DFT results

According to DFT (r2SCAN), orthorhombic Hg2ZnS3 (Cmc21, No. 36) (at 300 K) has a 50% thermal conductivity accumulation frequency at 100 nm grain size of 29 cm-1 and a 90% thermal conductivity accumulation frequency at 100 nm grain size of 113 cm-1.
According to DFT (r2SCAN), rhombohedral NaBO2 (R-3c, No. 167) (at 300 K) has a 50% thermal conductivity accumulation frequency at 100 nm grain size of 72 cm-1 and a 90% thermal conductivity accumulation frequency at 100 nm grain size of 203 cm-1.